Calculations on Si3Ge (space group P-4m2) with 12.5% of the Ge atoms replaced by Sb (1.5×10²¹ cm⁻³) (ordered alloy, periodically repeated neutral dopants, lattice constants fixed at the undoped r2SCAN values, no SOC) with LAK on r2SCAN geometries (remark: not checked against measurements; the sampled k-points may miss some valleys) yield a Fermi energy above the conduction band edge for jellium doping of the pure host to the same electron density of 0.492 eV.
Calculations on GaN (P63mc) with O on 1.39% of the N sites (6.1×10²⁰ cm⁻³) (periodic array of neutral dopants, at the undoped r2SCAN lattice, no spin-orbit coupling) with TASK on r2SCAN geometries (remark: not checked against measurements) yield an εF − εc of 0.925 eV.
Calculations on Ge (Fd-3m) with P on 1.85% of the Ge sites (8.1×10²⁰ cm⁻³) (periodic array of neutral dopants, at the undoped r2SCAN lattice, no spin-orbit coupling, conduction band edge taken at L) with LAK on r2SCAN geometries (remark: not checked against measurements) yield an EF − EC (rigid-band approximation, undoped host at the same electron concentration) of 0.399 eV and a D(EF) for rigid bands of the pure host at matched electron density of 5.4e+21 per eV per cm³.
Calculations on InGaZnO4 (R3m) with Zr on 11.1% of the Ga sites (1.4×10²¹ cm⁻³) (crystal with Ga and Zn in separate layers, periodic array of neutral dopants, at the undoped r2SCAN lattice, no spin-orbit coupling) with r2SCAN (remark: not checked against measurements) yield an εF − εc of 1.286 eV.
With TASK on r2SCAN geometries, we obtain for Zr-substituted In2O3 (Ia-3, 6.25% of the In sublattice, dopant concentration 1.9×10²¹ cm⁻³) (neutral dopant in a periodic supercell, site coordinated by 6 O, undoped r2SCAN lattice parameters, site symmetry 2, without SOC) (remark: not checked against measurements; another form is close in energy, and other methods may prefer it) a Fermi energy above the conduction band edge for jellium doping of the pure host to the same electron density of 1.611 eV.
With r2SCAN, we obtain for SiGe (F-43m) with Bi on 6.25% of the Ge sites (1.5×10²¹ cm⁻³) (ordered alloy, periodic array of neutral dopants, at the undoped r2SCAN lattice, no spin-orbit coupling) (remark: not checked against measurements) an EF − EC (rigid-band approximation, undoped host at the same electron concentration) of 0.359 eV and a D(EF) for rigid bands of the pure host at matched electron density of 6.9e+21 per eV per cm³.
Calculations on Te-doped Ge (Fd-3m, 8.1×10²⁰ cm⁻³, 1.85 at.% substitutional Te) (non-SOC calculation, ordered array of neutral impurities, host at its undoped r2SCAN lattice constants, conduction band edge defined at L) with HSE06 on r2SCAN geometries (remark: not checked against measurements) yield an EF − EC (rigid-band approximation, undoped host at the same electron concentration) of 0.552 eV and a D(EF) for rigid bands of the pure host at matched electron density of 8.3e+21 per eV per cm³.
With HSE06 on r2SCAN geometries, we obtain for 3C-SiC (space group F-43m) doped with 1.5×10²¹ cm⁻³ P occupying 3.12% of the C sites (periodic neutral impurities, r2SCAN lattice of the undoped host, spin-orbit coupling neglected) (remark: not checked against measurements) an EF − EC (rigid-band approximation, undoped host at the same electron concentration) of 0.658 eV and a D(EF) for rigid bands of the pure host at matched electron density of 3.9e+21 per eV per cm³.
With r2SCAN, we obtain for ZnO (P63mc) with In on 2.78% of the Zn sites (1.2×10²¹ cm⁻³) (periodic array of neutral dopants, at the undoped r2SCAN lattice, no spin-orbit coupling) (remark: not checked against measurements) an EF − EC (rigid-band approximation, undoped host at the same electron concentration) of 1.216 eV and a D(EF) for rigid bands of the pure host at matched electron density of 2e+21 per eV per cm³.
Calculations on P6_3mc GaN with a substitutional Ge_Ga concentration of 9.2×10²⁰ cm⁻³ (2.08% of Ga sites) (periodic neutral impurities, r2SCAN lattice of the undoped host, spin-orbit coupling neglected) with TASK on r2SCAN geometries (remark: not checked against measurements) yield an εF − εc of 1.150 eV.
Calculations on SiGe (F-43m) with Sb on 0.926% of the Si sites (2.2×10²⁰ cm⁻³) (ordered alloy, periodic array of neutral dopants, at the undoped r2SCAN lattice, no spin-orbit coupling) with r2SCAN (remark: not checked against measurements) yield an EF − EC (rigid-band approximation, undoped host at the same electron concentration) of 0.105 eV and a D(EF) for rigid bands of the pure host at matched electron density of 3.1e+21 per eV per cm³.
With r2SCAN, we obtain for 3C-SiC (F-43m) with P on 3.7% of the Si sites (1.8×10²¹ cm⁻³) (periodic array of neutral dopants, at the undoped r2SCAN lattice, no spin-orbit coupling) (remark: not checked against measurements) an εF − εc of 0.701 eV.